Simulation summary

| Crystal | Space group | Theory | Remark | Result |
|---|---|---|---|---|
| V3As2O9 | P21 | r2SCAN+U | - | spin polarisation of a current along its best direction 0.00 %; largest altermagnetic splitting 0.00 eV; mean altermagnetic splitting 0.000 eV; lead of the best altermagnetic order over the best other -2.1 meV per magnetic atom |
| ZnMoO$_3$ | C2/c | r2SCAN+U | not an altermagnet | spin polarisation of a current along its best direction 0.00 %; largest altermagnetic splitting 0.00 eV; mean altermagnetic splitting 0.000 eV |
| Mn6C2N | I41/amd | r2SCAN+rVV10 | - | spin polarisation of a current along its best direction 21 % |
| Y$_3$Al$_3$V$_2$O$_{12}$ | Ia-3d | r2SCAN+U | not an altermagnet | spin polarisation of a current along its best direction 0.00 %; largest altermagnetic splitting 0.00 eV; mean altermagnetic splitting 0.000 eV |
| TaMoO$_4$ | P-42$_1$m | r2SCAN+U | not an altermagnet | spin polarisation of a current along its best direction 0.00 %; largest altermagnetic splitting 0.00 eV; mean altermagnetic splitting 0.000 eV |
| Li$_2$Mn$_4$GeSbN$_2$ | P4/mmm | r²SCAN | not an altermagnet, but too close in energy to one to be ranked | spin polarisation of a current along its best direction 0.00 %; largest altermagnetic splitting 0.00 eV; mean altermagnetic splitting 0.000 eV |
| PrTb2ScFe8Si4C4 | C2/c | r²SCAN | - | spin polarisation of a current along its best direction 26 %; largest altermagnetic splitting 0.39 eV; mean altermagnetic splitting 0.063 eV; lead of the best altermagnetic order over the best other 42.5 meV per magnetic atom |
| NiMnO3 | Pnna | r2SCAN+U | not an altermagnet | spin polarisation of a current along its best direction 0.00 %; largest altermagnetic splitting 0.00 eV; mean altermagnetic splitting 0.000 eV |
| Ba2La4CuPtO10 | Cmmm | r2SCAN+U | not an altermagnet | spin polarisation of a current along its best direction 0.00 %; largest altermagnetic splitting 0.00 eV; mean altermagnetic splitting 0.000 eV |
| ZnFe$_2$V$_3$O$_{11}$ | P-1 | r2SCAN+U | not an altermagnet | spin polarisation of a current along its best direction 0.00 %; largest altermagnetic splitting 0.00 eV; mean altermagnetic splitting 0.000 eV |
| CrTiO3 | R3c | r2SCAN+U | not an altermagnet | spin polarisation of a current along its best direction 0.00 %; largest altermagnetic splitting 0.00 eV; mean altermagnetic splitting 0.000 eV |
| Cs3ReF8 | I4/mmm | r²SCAN | not an altermagnet | spin polarisation of a current along its best direction 0.00 %; largest altermagnetic splitting 0.00 eV; mean altermagnetic splitting 0.000 eV |
| BiRuSiO5 | C2/c | r²SCAN | not an altermagnet, but too close in energy to one to be ranked | spin polarisation of a current along its best direction 0.00 %; largest altermagnetic splitting 0.00 eV; mean altermagnetic splitting 0.000 eV |
| CrVO4-type iron vanadate | - | r2SCAN+U | - | spin polarisation of a current along its best direction 0.00 %; largest altermagnetic splitting 0.00 eV; mean altermagnetic splitting 0.000 eV; lead of the best altermagnetic order over the best other -2.8 meV per magnetic atom |
| W$_2$MnCoB$_2$ | Pmn2$_1$ | r²SCAN | not an altermagnet | spin polarisation of a current along its best direction 0.00 %; largest altermagnetic splitting 0.00 eV; mean altermagnetic splitting 0.000 eV |
| ZnFeO(PO$_4$) | C2/c | r2SCAN+U | not an altermagnet | spin polarisation of a current along its best direction 0.00 %; largest altermagnetic splitting 0.00 eV; mean altermagnetic splitting 0.000 eV |
| Ge$_2$VO$_6$ | C2/c | r2SCAN+U | not an altermagnet | spin polarisation of a current along its best direction 0.00 %; largest altermagnetic splitting 0.00 eV; mean altermagnetic splitting 0.000 eV |
| Ruddlesden–Popper Sr$_3$V$_2$O$_7$ | - | r2SCAN+U | not an altermagnet | spin polarisation of a current along its best direction 0.00 %; largest altermagnetic splitting 0.00 eV; mean altermagnetic splitting 0.000 eV |
| Cu2SiO4 | I41/amd | r2SCAN+U | not an altermagnet | spin polarisation of a current along its best direction 0.00 %; largest altermagnetic splitting 0.00 eV; mean altermagnetic splitting 0.000 eV |
| lithium nickel oxide | C2/c | r2SCAN+U | not an altermagnet | spin polarisation of a current along its best direction 0.00 %; largest altermagnetic splitting 0.00 eV; mean altermagnetic splitting 0.000 eV |
| tetragonal BiCoO3 | P4mm | r²SCAN | not an altermagnet | spin polarisation of a current along its best direction 0.00 %; largest altermagnetic splitting 0.00 eV; mean altermagnetic splitting 0.000 eV |
| NbReCo | Imma | r²SCAN | - | spin polarisation of a current along its best direction 12 %; largest altermagnetic splitting 0.74 eV; mean altermagnetic splitting 0.172 eV; lead of the best altermagnetic order over the best other 51.9 meV per magnetic atom |
| Cu$_6$InO$_8$ | Fm-3m | r2SCAN+U | not an altermagnet | spin polarisation of a current along its best direction 0.00 %; largest altermagnetic splitting 0.00 eV; mean altermagnetic splitting 0.000 eV |
| Cu$_2$BeO$_3$ | Cmc2$_1$ | r2SCAN+U | not an altermagnet | spin polarisation of a current along its best direction 0.00 %; largest altermagnetic splitting 0.00 eV; mean altermagnetic splitting 0.000 eV |
| FeRu | P63/mmc | r²SCAN | not an altermagnet | spin polarisation of a current along its best direction 0.00 %; largest altermagnetic splitting 0.00 eV; mean altermagnetic splitting 0.000 eV |
| Fe3GaSn2 | P6/mmm | r²SCAN | not an altermagnet | spin polarisation of a current along its best direction 0.00 %; largest altermagnetic splitting 0.00 eV; mean altermagnetic splitting 0.000 eV |
| Y$_2$CoNi | I4$_1$md | r²SCAN | - | spin polarisation of a current along its best direction 22 %; largest altermagnetic splitting 0.45 eV; mean altermagnetic splitting 0.096 eV; lead of the best altermagnetic order over the best other 4.1 meV per magnetic atom |
| Mg$_2$Cr$_3$VS$_8$ | R-3m | r²SCAN | not an altermagnet | spin polarisation of a current along its best direction 0.00 %; largest altermagnetic splitting 0.00 eV; mean altermagnetic splitting 0.000 eV |
| DyFe4Al8 | I4/mmm | r²SCAN | not an altermagnet, but too close in energy to one to be ranked | spin polarisation of a current along its best direction 0.00 %; largest altermagnetic splitting 0.00 eV; mean altermagnetic splitting 0.000 eV |
| CuMgNi$_2$O$_4$ | C2/m | r2SCAN+U | not an altermagnet | spin polarisation of a current along its best direction 0.00 %; largest altermagnetic splitting 0.00 eV; mean altermagnetic splitting 0.000 eV |
| Na$_6$NiO$_4$ | Cmc2$_1$ | r2SCAN+U | not an altermagnet, but too close in energy to one to be ranked | spin polarisation of a current along its best direction 0.00 %; largest altermagnetic splitting 0.00 eV; mean altermagnetic splitting 0.000 eV |
| GeMoO4 | I41md | r2SCAN+U | not an altermagnet | spin polarisation of a current along its best direction 0.00 %; largest altermagnetic splitting 0.00 eV; mean altermagnetic splitting 0.000 eV |